compound & symmetry & method & remark & K/μ & longitudinal elastic wave velocity (v$_{l}$) [km s⁻¹] & speed of sound (transverse waves) [km s⁻¹] & Debye velocity [km s⁻¹] & Debye temperature [K] & minimal lattice thermal conductivity (k$_{min}$) [W m-1 K-1] \\
\hline
CaNi$_{2}$AsP & I4mm & r2SCAN meta-GGA & metallic, and in good metals electrons carry most of the heat & 1.66 & 5.71 & 3.30 & 3.67 & 441 & 1.1 \\
BaSiN$_{2}$ & Cmce & r2SCAN meta-GGA & - & 2.53 & 5.46 & 2.78 & 3.11 & 374 & 1.0 \\